Calculated properties

Within HSE, C13H12O3 in P21 is found to have a calculated VBM–CBM gap of 3.8 eV.